compound; symmetry; system; method; remark; result; expt.
AgBiNF; P3m1; -; optB88-vdW; -; theoretical E_g^dir 1.261 eV; -
trigonal FeCrCN; P3m1, no. 156; -2.4% biaxial strain in the (0001) plane; MACE-MPA-0 (machine-learned potential); doubtful; "strain-induced change in total energy 18.81 meV/atom; average in-plane stress (σ_xx + σ_yy)/2 (tensile > 0) -14.29 GPa"; -
w-BN; P63mc, no. 186; +0.75% biaxial strain in the (0001) plane; non-SCC DFTB (tight binding); -; CBM effective mass 0.71 m_e; -
monoclinic hafnium niobium tin selenide (HfNbSn2Se8); Cm, no. 8; on the lattice of HfNbSn2S8; PBE+D3(BJ); -; "average distance from each atom to its closest neighbor 2.613 angstrom; average distance from the Se site to its 3 nearest neighbors 2.648 angstrom"; -
orthorhombic Al3B3N5P; Amm2, no. 38; -; PET-OMAD-S (machine-learned potential); without LO-TO splitting; top zone-centre optical mode 1371 cm⁻¹; -
monoclinic aluminum scandium indium nitride (Al2Sc2InN5); C2/m, no. 12; -; PET-OMat-S (machine-learned potential); -; E_f -1.13 eV/atom; -
TiIrPd2Si4; Pm; +1% biaxial strain in the (001) plane; LDA; -; density of states N(E) averaged over approximately E_F ± 0.2 eV 0.295 states/eV per atom; -
orthorhombic scandium tantalum boride (ScTaB2); Pmn21, no. 31; -1.5% uniaxial strain along [010]; PET-MAD-S 1.6 (machine-learned potential); -; cell volume per atom 11.8 Å³ per atom; -
Pt2Pd2GeSi3; Pm; -4.5% biaxial strain in the (001) plane, other dimensions held; PET-OMAD-S (machine-learned potential); -; "strain-induced change in total energy 77.83 meV/atom; average in-plane stress (σ_xx + σ_yy)/2 (tensile > 0) -20.71 GPa"; -
trigonal SbAlNP; P3m1, no. 156; -; GGA-PBEsol; -; E_f -0.06 eV/atom; -
monoclinic Ti2Cd2P3Cl3; C2/m, no. 12; at 4.5 GPa; PBE+D3(BJ); -; "maximum first-shell bond length around phosphorus 2.632 angstrom; relative volume change -8.953 %"; -
TlAlSSe; R3m; -; SevenNet-l3i5 (machine-learned potential); -; incompressibility 46 GPa; -
rhombohedral manganese platinum tin antimonide (Mn2Pt2SnSb); R3m, no. 160; -; GGA-PBE; -; "density of states N(E) averaged over approximately E_F ± 0.2 eV 0.466 states/eV per atom; spin polarization near E_F 5.82 %; largest local spin magnetic moment μ_spin 4.303 μB"; -
alpha-B; R-3m, no. 166; +3.6% shear strain between [1-100] and [0001]; GGA-PBEsol; -; theoretical electronic band gap 1.19 eV; unstrained B (phase not stated): band gap = 1.55 eV (298 K)
monoclinic Al6Sb5As; Pm, no. 6; +3% uniaxial strain along [100], other dimensions held; PET-MAD-S 1.6 (machine-learned potential); -; "strain-induced change in total energy 7.885 meV/atom; uniaxial stress σ (positive in tension) 2.864 GPa"; -
monoclinic scandium indium gallium nitride (Sc3InGa2N6); C2, no. 5; -; GGA-PBEsol; -; cell volume per atom 10.9 Å³ per atom; -
HfZrN2; P4mm; +2% biaxial strain in the (001) plane, other dimensions held; PET-MAD-S 1.6 (machine-learned potential); -; "strain-induced change in total energy 15.88 meV/atom; average in-plane stress (σ_xx + σ_yy)/2 (tensile > 0) 10.10 GPa"; -
monoclinic Fe2PtNi2 intermetallic; Cm, no. 8; -1.5% biaxial strain in the (001) plane; MACE-MPA-0 (machine-learned potential); -; cell volume per atom 12.4 Å³ per atom; -
trigonal vanadium selenide (VSe2); P-3m1, no. 164; -; GGA-PBE; -; total magnetic moment per atom 0.20 μB per atom; -
hexagonal hafnium aluminum carbide (Hf4Al3C6); P63/mmc, no. 194; -; revTPSS; -; density of states N(E) averaged over approximately E_F ± 0.4 eV 0.082 states/eV per atom; -
rhombohedral TiAgAl2 intermetallic; R3m, no. 160; -; LDA; -; theoretical electronic band gap 0.00 eV; -
rhombohedral potassium niobium selenide (KNbSe3); R3m, no. 160; -; rSCAN; -; cell volume per atom 27.6 Å³ per atom; -
tetragonal SrAl4 intermetallic; I4/mmm, no. 139; +1.6% biaxial strain in the (100) plane, other dimensions held; r²SCAN; -; "density of states N(E) averaged over approximately E_F ± 0.2 eV 0.239 states/eV per atom; strain-induced change in total energy 4.727 meV/atom; average in-plane stress (σ_xx + σ_yy)/2 (tensile > 0) 2.118 GPa"; -
tetragonal lithium zinc cadmium phosphide (Li2ZnCdP2); P-4m2, no. 115; +2% uniaxial strain along [100]; GGA-PBE; -; lowest optical-branch frequency at the BZ center (negative for an imaginary mode) 81.94 cm⁻¹; -
Li2TlPb; Fm-3m; -; GGA-PBE; -; "longitudinal sound speed in the polycrystalline material 2.385 km s⁻¹; v_t (polycrystal) 1.205 km s⁻¹; Debye temperature derived from elastic moduli 143.7 K"; -
HFeO2; P-1; at 6 GPa; PBEsol+U; -; total magnetic moment per atom 0.00 μB per atom; -
trigonal NbBaAsO6; P312, no. 149; -; GW (G₀W₀@PBE); -; theoretical electronic band gap 3.74 eV; -
PtMn3; Pm-3m; -; GGA-PBEsol; not the ground state; "density 12.90 g/cc; average distance from each atom to its closest neighbor 2.540 angstrom; lattice parameter a 3.592 angstrom; average distance from the Mn site to its 12 nearest neighbors 2.540 angstrom"; -
CrMoC2; R-3m; -; LDA; -; theoretical electronic band gap 0.00 eV; -
monoclinic Fe2PtPdNi8 intermetallic; P2/m, no. 10; -; EAM (force field); without LO-TO splitting; top zone-centre optical mode 300 cm⁻¹; -
LiBe2SiGe; P4/nmm; -1.5% biaxial strain in the (001) plane; GGA-PBE; doubtful; density of states N(E) averaged over approximately E_F ± 0.2 eV 0.204 states/eV per atom; -
InN; F-43m; -; r²SCAN; -; incompressibility 140 GPa; InN (wurtzite, P63mc): bulk modulus = 144 GPa (X-ray diffraction)